Simulation summary

The neutral H_i defect in Bi2O2Se (I4/mmm, #139) (25-atom supercell, referenced to the pure elements) was studied in PET-OMAD-S (machine-learned potential), where its formation energy equals 0.62 eV.